Computed values

Q: What does r2SCAN with HSE06 band edges give for C on O's site in LiNb3O8 in Cmcm (site 4c at 0 0.79 0.25, in the growth that favours it most)?
A: The defect formation energy at the valence band maximum (q = +4) is -6.61 eV, the defect formation energy at the valence band maximum (q = +3) is -3.71 eV, the defect formation energy at the valence band maximum (q = +1) is 2.61 eV, the defect formation energy at the valence band maximum (q = 0) is 5.55 eV, the defect formation energy at the valence band maximum (q = -1) is 8.20 eV and the defect formation energy at the valence band maximum (q = -2) is 11.00 eV.

Q: What does r2SCAN with HSE06 band edges give for Ca_i in MgCaGe in Pnma (defect formation energy minimized over growth conditions) (remark: further charges may be stable)?
A: The defect formation energy at the valence band maximum (q = +2) is 2.99 eV, the defect formation energy at the valence band maximum (q = +1) is 3.23 eV and the defect formation energy at the valence band maximum (q = 0) is 3.51 eV.

Q: What does r2SCAN with HSE06 band edges give for interstitial Ba in BaZrO3 in R-3c (in the growth that favours it most)?
A: The defect formation energy at the valence band maximum (q = +2) is -0.60 eV.

Task: estimate the r2SCAN with HSE06 band edges result for As_Ti in Pb2ZrTiO6 (lead zirconate titanate 50/50) in R3m (defect formation energy minimized over growth conditions).
Answer: defect formation energy at the valence band maximum (q = +1) -0.92 eV

Task: estimate the r2SCAN with HSE06 band edges result for vanadium substituting for Mo in Mo5Bi14O36 in C2 (Wyckoff 4c, x = 0.16, y = 0.52, z = 0.9, in the chemical potential limit that most favors the defect) (remark: further charges may be stable).
Answer: defect formation energy at the valence band maximum (q = +2) 0.25 eV and defect formation energy at the valence band maximum (q = -1) 2.03 eV

Q: What does r2SCAN with HSE06 band edges give for Sm on Ba's site in dolomite-type BaTi(BO3)2 in R-3 (in the growth that favours it most) (remark: further charges may be stable; The perfect crystal gains by a distortion that a defect or a carrier set off in another calculation, so it is probably unstable at 0 K, and these numbers are for the undistorted form)?
A: The defect formation energy at the valence band maximum (q = 0) is 1.12 eV.

Q: What does r2SCAN with HSE06 band edges give for Nb on U's site in PbUO4 in Pbcm (in the growth that favours it most)?
A: The defect formation energy at the valence band maximum (q = -1) is 2.19 eV.

Q: What does r2SCAN with HSE06 band edges give for C on O's site in BaZnTe2O7 in Ama2 (site 4b at 0.25 0.48 0.97, in the growth that favours it most) (remark: further charges may be stable)?
A: The defect formation energy at the valence band maximum (q = +3) is -0.39 eV, the defect formation energy at the valence band maximum (q = +2) is 1.07 eV and the defect formation energy at the valence band maximum (q = +1) is 3.62 eV.

Task: estimate the r2SCAN with HSE06 band edges result for Hf_Lu in LuSeO3F in P2_1/m (defect formation energy minimized over growth conditions).
Answer: defect formation energy at the valence band maximum (q = +1) -1.59 eV and defect formation energy at the valence band maximum (q = 0) 2.06 eV

Task: estimate the r2SCAN with HSE06 band edges result for Cr on Sb's site in Bi3SbO7 in P-1 (site 1a at 0 0 0, in the growth that favours it most).
Answer: defect formation energy at the valence band maximum (q = +1) 0.31 eV

Q: What does r2SCAN with HSE06 band edges give for Si_In in thortveitite-type indium pyrosilicate (defect formation energy minimized over growth conditions) (remark: further charges may be stable)?
A: The defect formation energy at the valence band maximum (q = +1) is -0.76 eV.

Q: What does r2SCAN with HSE06 band edges give for O_N in chalcopyrite zinc tin nitride (μ_i fixed by the host's decomposition phases) (remark: further charges may be stable)?
A: The defect formation energy at the valence band maximum (q = 0) is 0.27 eV.

Task: estimate the r2SCAN with HSE06 band edges result for Si_Al in beta-barium aluminum pentafluoride (site 4e, (x, y, z) = (0.42, 0.61, 0.65), μ limit with the lowest defect E_form).
Answer: defect formation energy at the valence band maximum (q = +1) -5.42 eV, defect formation energy at the valence band maximum (q = 0) 3.13 eV and defect formation energy at the valence band maximum (q = -1) 10.01 eV

Task: estimate the r2SCAN with HSE06 band edges result for Nb on Ga's site in GaNbO4 in C2/m (in the growth that favours it most) (remark: further charges may be stable).
Answer: defect formation energy at the valence band maximum (q = +2) -7.10 eV, defect formation energy at the valence band maximum (q = +1) -3.22 eV, defect formation energy at the valence band maximum (q = 0) 1.11 eV, defect formation energy at the valence band maximum (q = -1) 5.85 eV and defect formation energy at the valence band maximum (q = -2) 10.71 eV

Task: estimate the r2SCAN with HSE06 band edges result for Mn_Pt in PtLa2BaO5 in P4/mbm (defect formation energy minimized over growth conditions).
Answer: defect formation energy at the valence band maximum (q = +1) -0.34 eV and defect formation energy at the valence band maximum (q = 0) 1.44 eV

Task: estimate the r2SCAN with HSE06 band edges result for Mn_Ge in chalcopyrite cadmium germanium diphosphide (defect formation energy minimized over growth conditions).
Answer: defect formation energy at the valence band maximum (q = +1) 1.05 eV and defect formation energy at the valence band maximum (q = 0) 1.29 eV

Q: What does r2SCAN with HSE06 band edges give for La_Ba in double perovskite TaScBa2O6 in Fm-3m (defect formation energy minimized over growth conditions) (remark: further charges may be stable)?
A: The defect formation energy at the valence band maximum (q = +1) is -3.62 eV.

Q: What does r2SCAN with HSE06 band edges give for interstitial Cd in MgCd3O4 in P-43m (in the growth that favours it most) (remark: further charges may be stable)?
A: The defect formation energy at the valence band maximum (q = +2) is -2.56 eV, the defect formation energy at the valence band maximum (q = +1) is -0.85 eV and the defect formation energy at the valence band maximum (q = 0) is 0.95 eV.

Task: estimate the r2SCAN with HSE06 band edges result for O_S in CaZnOS (calcium zinc oxysulfide) in P6_3mc (defect formation energy minimized over growth conditions).
Answer: defect formation energy at the valence band maximum (q = 0) 0.72 eV

Task: estimate the r2SCAN with HSE06 band edges result for interstitial Zn in ZnSb2O6 in P42/mnm (in the growth that favours it most) (remark: further charges may be stable).
Answer: defect formation energy at the valence band maximum (q = +1) -0.69 eV

Q: What does r2SCAN with HSE06 band edges give for interstitial O in Na3SbO3 in I-43m (in the growth that favours it most)?
A: The defect formation energy at the valence band maximum (q = +2) is 1.42 eV.

Q: What does r2SCAN with HSE06 band edges give for Ga on Sr's site in Sr5Ga6O14 in P21/c (site 4e at 0.16 0.09 0.47, in the growth that favours it most)?
A: The defect formation energy at the valence band maximum (q = +1) is -1.35 eV.

Q: What does r2SCAN with HSE06 band edges give for Hf_Zr in ferroelectric orthorhombic zirconium oxide (defect formation energy minimized over growth conditions) (remark: further charges may be stable)?
A: The defect formation energy at the valence band maximum (q = 0) is 0.07 eV.

Task: estimate the r2SCAN with HSE06 band edges result for Pr_Rb in RbMoO3(IO3) (rubidium molybdenyl iodate) in Pna2_1 (μ_i fixed by the host's decomposition phases) (remark: further charges may be stable).
Answer: defect formation energy at the valence band maximum (q = 0) 5.01 eV